First-principles data

Compound & Space group & Case & Functional & Remark & Result \\
\hline
Mg2BN2Br & - & (010) film, about 10 Å thick & DFT-PBEsol & - & electron affinity χ 2.93 eV \\
BaMgCu & P4/nmm & (100) surface, 10.8 Å film & DFT-PBEsol & - & calculated band gap 0.00 eV \\
Zr3YN4 & Pm-3m & neutral point defect C_i, 32-atom supercell, referenced to the pure elements & LAK & doubtful: it includes the strain energy of another functional's geometry & energy of formation 4.26 eV \\
Al2Sr3Ge2 & - & (010) film, thickness ≈ 7 Å, Ga substituted for the outermost Al & DFT-r2SCAN & - & D(E) averaged from about 0.2 eV below to about 0.2 eV above EF 0.564 states/eV per atom \\